Simulation summary

Brittle cleavage parallel to the (0001) crystallographic plane of GaSe [P63/mmc, no. 194] (β-GaS-type structure) was studied in r²SCAN+rVV10 (remark: this method missed its lab check; leaves out plastic flow and lattice trapping), where its Griffith critical stress intensity factor K_Ic equals 0.087 MPa m^0.5.
Within r²SCAN on r²SCAN+rVV10 geometries, one HF molecule in amorphous SiOₓ with x = 1.75 (modelled as Si40O70) (at one cell's bottleneck, in a ring of 7 Si and 5 O atoms, centred 2 Å from the nearest atom of the undisturbed glass, closest contact H to O 1.42 Å) (remark: not checked against measurements; the glass is a bond-switching model) is found to have a permeation barrier (highest point on the lowest-barrier path through the glass, relative to the free gas) of 0.45 eV and a migration barrier from the lowest-energy site to the highest saddle point on the most favorable path through the glass of 0.88 eV.
ZrN(100) slab, initially bare, with O surface coverage of 7.2 atoms per square nanometre (0.84 nm² cell) was studied in r²SCAN+rVV10 (remark: a rebuilt layer, which a real surface needn't reach; the slab may be too thin), where its mean net atomic charge (Bader) of added O with 3 Zr neighbours equals -1.32 e and its average O-Zr distance for added O with 3 bonded Zr neighbors equals 2.156 Å.
The etch step *Ta + *OH + HF(g) → *Ta-F + H2O(g) (HF turning OH into H2O) on a-Ta2O5 (4.7 OH/nm²) (at a site with one Ta that starts bonded to O at 1.90, O at 1.90, O at 1.90, O at 2.04, O at 2.09 and O at 2.10 Å, 1.27 nm² cell) was studied in HSE06-D3(BJ)//r²SCAN+rVV10 (remark: not checked against measurements; a higher saddle may lie on the way; one patch of a glass that a learned potential made; the saddle covers only a later part of the step; the saddle covers only part of the step; the surface is metastable, as it has a lower form), where its ΔE‡_rev (adsorbed products → TS) equals 0.31 eV.
Within r²SCAN+rVV10, a freestanding HfO2 membrane with (112) faces and 8 cation layers, derived from the tetragonal P42/nmc polymorph (indexed on a 3.6 × 3.6 × 5.2 Å cell, with 4 H2O taken up on each face per 36 Å² cell) (remark: not checked against measurements; it may have no barrier to the lower form; only metastable) is found to have a tensile (+) or compressive (−) surface stress along the cell's 5.04 Å axis of 1.26 N/m, a surface stress f_⊥ (perpendicular to the 5.04 Å cell edge, positive for tension) of 0.66 N/m and a magnitude of the surface stress f_xy (x along the 5.04 Å cell edge) of 0.00 N/m.
An O atom (bonded to 2 In and 1 Ga; 3.36 Å from the defect) at an O vacancy holding one H (charge +1; as H on metal; the missing O was bonded to 1 In and 2 Ga; nearest metals Ga at 1.7 Å, Ga at 1.8 Å, In at 2.6 Å, Ga at 3.3 Å and In at 3.7 Å) in amorphous In-Ga oxide (In:Ga = 1:5) was studied in HSE06 on r²SCAN geometries (remark: such values missed their lab check; a learned potential made the glass), where its ¹⁷O quadrupolar coupling constant C_Q equals 5.58 MHz.
An O atom (neighbours Ga at 1.82 Å (which has 4 O), Ga at 1.83 Å (4 O), Zn at 2.01 Å (5 O)) in non-crystalline Ga-Zn oxide of metal composition Ga:Zn = 2:1 (defect-free, quenched sample 7, 1 eV broadening, energy scale calibrated to ZnO's measured peak) was studied in LAK with a full core hole on r²SCAN geometries (remark: such values missed their lab check; a learned potential made the glass), where its photon energy at which the O K-edge absorption cross section first reaches 0.25 Mb equals 532.26 eV, its E_centroid (O K-edge XAS, 528–548 eV) equals 538.76 eV, its position of the 1st of 2 absorption peaks at the O K edge equals 534.6 eV and its E_peak (O K-edge XAS, 2nd of 2 peaks) equals 544.9 eV.
A surface Co atom (bonded to 9 Co, and to In of the adsorbate; level with the adsorbate-free surface's top heavy atom; one of 2 alike) beside reacted InCl3 (split into In (on Co) and 3 × Cl (on Co)) on clean Co(0001) surface (coverage 1.19 per nm²) was studied in PBEsol ΔSCF on r²SCAN+rVV10 geometries (remark: its lab check passed, but had no case like this; its calibration, in a metal, may not carry over; other products may be lower; about the mean of a spin-split line), where its Co 2p3/2 core-level binding energy relative to E_F (calibrated against one experimental peak) equals 778.22 eV.
Within DFT-PBEsol, the band of the Si-F stretch of F bonded to Si (the higher in wavenumber of 2 such; one mode per cell) at the reacting site before the step F* + SiF3* → SiF4 (earlier: SiF4 dissociates at its bond to F) on clean Ru(0001) surface (1.0 nm² cell) (remark: not checked against measurements) is found to have an IR intensity per cell from the dynamic dipole normal to the surface of 76 km/mol.
The band of the Si-N stretch of NH2 bonded to Si (mixed with the motion of the slab's own bonds; 9 modes per cell) on β-Si3N4(0001) surface terminated with 6.0 NH2 and 6.0 NH per nm² (1.5 nm² cell) was studied in DFT-PBEsol (remark: such values missed their lab check in r2SCAN+rVV10), where its intensity-weighted ⟨ν̃_harm⟩ equals 812 cm^-1.
Within ωB97M-V/SMD//B3LYP-D4, the wet-etch step in which H2O2 cleaves the Ga-N bond of GaF2(H2O)-NHGa(OH)2(H2O), a cluster representing GaN, in water without breaking its own O-O bond (3 further explicit waters, etchant at 1 mol/L, a path on which the metal first binds the new group) (remark: this method missed its lab check; the metal has fewer neighbors than in many solids, so may react far more easily than its film; the metal may hold too few waters; ωB97M-V's barriers on metals are below measured ones; forms with a further bridge, which can be much lower, were left out) is found to have a ΔG‡(25 °C, largest rise from reactants or any earlier minimum) of 72.6 kJ mol⁻¹ and a log10 of the Eyring rate constant per bond (s⁻¹) at 25 °C and 1 M etchant of 0.1.
interstitial Cu near the interface of amorphous HfO2 on amorphous InGaZn4O7 (1.7 Å into the amorphous InGaZn4O7 from interface 2, bonded to 4 O at charge +3, bonded to 3 O + 2 Zn at charge +1) was studied in TASK (remark: one site in one model; includes a wider rearrangement of the stack; the defect moves or rebonds away from this site; its depth differs with its charge), where its effective Hubbard correlation energy U of the defect at charge +2 equals 1.67 eV.
An interstitial N atom in rhombohedral perovskite LaAlO3 (with the pure elements as reservoirs) was studied in DFT-HSE06 (remark: a lower state may be missing; not checked against measurements), where its formation energy for E_F in the middle of the band gap equals 5.72 eV, its most stable charge state with the Fermi level at midgap equals -1 e, its defect formation energy ΔH_D,q (q = +3, E_F = E_V) equals 0.91 eV, its defect formation energy ΔH_D,q (q = +2, E_F = E_V) equals 2.13 eV, its defect formation energy ΔH_D,q (q = 0, E_F = E_V) equals 5.79 eV and its defect formation energy ΔH_D,q (q = -1, E_F = E_V) equals 8.46 eV.
An In atom (bonded to 5 O; 3.46 Å from the defect) at interstitial H (charge +1; as a hydroxyl; nearest metals In at 2.5 Å, In at 2.6 Å, Ga at 2.9 Å, In at 3.2 Å and In at 3.5 Å) in low-density a-InGaZnO4 (ρ = 5.53 g/cm³) was studied in HSE06 on r²SCAN geometries (remark: such values missed their lab check, which had only other elements; a learned potential made the glass), where its ¹¹⁵In quadrupolar coupling constant C_Q equals -148 MHz.
Within r²SCAN+rVV10 on rev-vdW-DF2 geometries, an ordered monolayer of the aminosilane C22H49NSi (O-H* + R-SiMe2(NMe2) → O-SiMe2R* + HNMe2, R = octadecyl) on Si(111), with one OH on each top Si atom (2.23 molecules per nm², 2 per cell) (remark: this kind of calculation missed its lab check; such changes were mostly too negative) is found to have a Φ_coated − Φ_uncoated (step in E_vac at zero band bending) of -0.28 eV.
Within rev-vdW-DF2, the band of the symmetric C-H stretch of CH3 bonded to Si (3 modes per cell) at the reacting site after the step O-H* + SiMe3(NMe2) → O-SiMe3* + HNMe2 on α-quartz SiO2(10-10) with 7.6 vicinal silanols per nm² (1.3 nm² cell) (remark: not checked against measurements; the product may have lower forms) is found to have an IR intensity per cell from the dynamic dipole normal to the surface of 9.0 km/mol.
Within r²SCAN+rVV10, an unsupported 6-cation-layer (001) slab cleaved from ferroelectric o-ZrO2 (Pca21) (polar axis c, with 1 HCl taken up on each face per 27 Å² cell, faces named by its polarization as cut) (remark: not checked against measurements; the film left that phase as it relaxed, and what it became depends on the search) is found to have an effective coordination number (ECN) in cation layer 1, counting from the positively polarised face of 6.0.
one B atom adsorbed on bare β-Mo2N-type tetragonal W2N(001) was studied in r²SCAN+rVV10 (remark: this method missed its lab check on barriers; the adatom is metastable, as it's lower once it enters or rearranges the surface; it may sink or react before it hops; the slab's magnetism may be an artefact; the surface is metastable, as it has a lower form), where its adatom migration barrier for hopping in the most favorable direction equals 2.339 eV.
Within HISS, interstitial O in the near-interface region of the Al2O3/Al0.25Ga0.75N(0001) system (3.8 Å into the amorphous Al2O3 from interface 1, the Ga face, (0001), of Al0.25Ga0.75N against Al2O3, bonded to 2 Al + 1 O at charge 0, bonded to 3 Al at charge -2) (remark: one site in one model; the same calculation in HSE06 missed its lab check) is found to have a (0/-2) charge transition level above the VBM of Al0.25Ga0.75N of 1.94 eV.
Within DFT-HSE06, vanadium replacing Si paired with Cl replacing C in 4H-SiC (4H polytype, charge 0, spin 1, on the quasi-cubic site of C and the quasi-cubic site of Si, about Cs symmetry, nucleus: Si with 4 C at 1.84 to 1.93 Å, 2.7 Å from the atom with the most spin, mean of 2 alike) (remark: the isotropic part lacks core polarization) is found to have a ²⁹Si principal hyperfine coupling constant (smallest in magnitude) of -16.8 MHz, a middle principal silicon-29 HFC value by magnitude of -17.5 MHz and a silicon-29 hyperfine interaction along the principal axis of strongest coupling of -19.5 MHz.
Within CCSD(T)//ωB97X-D3(BJ), the gas-phase reaction AlBr3(C4H8O) → AlBr2(C4H8O) + Br (thf: tetrahydrofuran) (remark: not checked against measurements) is found to have a bond dissociation energy at 0 K of 4.58 eV.
Within RPBE//rev-vdW-DF2, H2O adsorbed on Ir(111) precovered with 1.9 (MeCp) per nm² (1.61 nm² cell) (remark: the same calculation in rev-vdW-DF2 missed its lab check on clean surfaces) is found to have a chemisorption or physisorption energy (negative if bound) of -0.12 eV.
An ordered monolayer of the alcohol C18H38O (R-OH → RO* + H*, R = octadecyl, H* on a surface anion) on unpassivated (110) face of rutile-structured TiO2 (2.61 molecules per nm², 1 per cell) was studied in rev-vdW-DF2 (remark: sensitive to the slab's thickness), where its n(gauche) for the tail bonds equals 0 per cell, its average number of molecule–surface bonds equals 1 per molecule and its molecule–substrate bond length d(O–Ti) equals 1.83 Å.
A Ga atom (bonded to 4 O; 3.47 Å from the defect) at interstitial H (charge +1; as a hydroxyl; nearest metals In at 2.5 Å, In at 2.6 Å, Ga at 2.6 Å, In at 3.0 Å and In at 3.3 Å) in non-crystalline In-Ga oxide of metal composition In:Ga = 2:1 was studied in DFT-r2SCAN (remark: not checked against measurements; a learned potential made the glass; without the cell's charged background, about 0.2 eV higher per unit of positive charge; with the core hole its sign may differ), where its initial-state Ga 1s core-level binding energy shift relative to the Ga average in the defect-free film equals 0.23 eV and its defect-induced initial-state shift in the Ga 1s binding energy of the same atom equals 0.20 eV.
Within RPBE on rescaled rev-vdW-DF2 geometries, subsurface interstitial P under the Pd(111) surface (1.7 P atoms/nm², most stable site 2.15 to 4.3 Å deep) (remark: the same calculation in rev-vdW-DF2 missed its lab check on pure metals) is found to have an absorption energy of P relative to PH3(g) − 3/2 H2(g) (negative = exothermic) of -1.14 eV and an energy relative to the P adatom of 0.39 eV.
An In atom (with a share of the trapped electrons; neighbours O at 2.07, 2.10, 2.11 and 2.54 Å; nearest metal Ga at 2.67 Å; 1.87 Å from the defect) at an O vacancy holding one H (charge -1; as H on metal; the missing O was bonded to 3 In and 1 Ga; nearest metals Ga at 1.7 Å, In at 1.9 Å, In at 2.4 Å, In at 2.5 Å and In at 3.6 Å) in non-crystalline In-Ga oxide of metal composition In:Ga = 3:1 was studied in LAK on r²SCAN geometries (remark: such values missed their lab check, which had only other elements; a learned potential made the glass; it may ionize in a larger cell; metals trap two of the electrons, and in HSE06 such forms are almost never as stable as charge +1), where its ¹¹⁵In quadrupolar coupling constant C_Q equals 287 MHz and its asymmetry η_Q of the quadrupole coupling tensor equals 0.60.
Within HSE06 on r²SCAN geometries, an O atom (bonded to 2 Ga and 1 Zn; 2.73 Å from the defect) at interstitial H (charge -1; as H on metal; nearest metals Zn at 1.7 Å, Ga at 1.9 Å, Zn at 2.1 Å, Ga at 2.4 Å and Zn at 2.9 Å) in amorphous oxide with a metal composition of In:Ga:Zn = 1:3:6 (remark: such values missed their lab check; a learned potential made the glass; usually not the lowest form at this charge) is found to have a ¹⁷O quadrupolar coupling constant C_Q of 5.87 MHz.
Vacancy-mediated Ga diffusion in V2AlC [P63/mmc, no. 194] (on Al's site, paired with a vacancy of Al) was studied in optB86b-vdW on r²SCAN geometries (remark: not checked against measurements), where its E_b(solute–vacancy), with E_b > 0 for attraction equals 0.06 eV.
An O atom (bonded to 3 Ga and 1 Zn; to 3 Ga without the defect; 2.39 Å from the defect) at an O vacancy (charge +2; the missing O was bonded to 2 Ga and 2 Zn; nearest metals Ga at 2.1 Å, Zn at 2.2 Å, Zn at 2.5 Å, Ga at 2.6 Å and Ga at 3.4 Å) in amorphous In-Ga-Zn oxide (In:Ga:Zn = 1:2:1) was studied in HSE06 on r²SCAN geometries (remark: such values missed their lab check; a learned potential made the glass), where its ¹⁷O quadrupolar coupling constant C_Q equals -4.32 MHz.
A Zn atom (bonded to 4 O; 3.55 Å from the defect) at an O vacancy (charge 0; the missing O was bonded to 1 Ga and 2 Zn; nearest metals Zn at 1.6 Å, Zn at 1.6 Å, Ga at 1.6 Å, Zn at 3.3 Å and Zn at 3.4 Å) in non-crystalline Ga-Zn oxide of metal composition Ga:Zn = 1:2 was studied in DFT-r2SCAN (remark: such values missed their lab check; a learned potential made the glass), where its ⁶⁷Zn quadrupole coupling C_Q (eQV_zz/h) equals -23.4 MHz and its asymmetry η_Q of the quadrupole coupling tensor equals 0.09.
Within HSE06//r²SCAN+rVV10, the reaction 1/2 O2(g) → O(surface) on initially bare InP(110), after adsorbing 24.5 O per nm² (1.47 nm² cell) (remark: r2SCAN+rVV10 missed its lab check on metals; a rebuilt layer, which a real surface needn't reach) is found to have an average reaction energy from zero to this coverage of -2.88 eV and a mean energy change of the reaction on going from 16.3 nm⁻² to this coverage of -2.77 eV.
Within r²SCAN on HSE06 geometries, N replacing O paired with Mo replacing In in bixbyite In2O3 [Ia-3, no. 206] (charge +1, spin 1/2, on the In site with 6 O at a mean 2.19 Å, about C1 symmetry, nucleus: In with 6 O at 2.17 to 2.25 Å, 3.44 Å from the atom with the most spin) is found to have a ¹¹⁵In nuclear quadrupole coupling constant of 164 MHz and a Voronoi spin population of the atom of 0.002 electrons.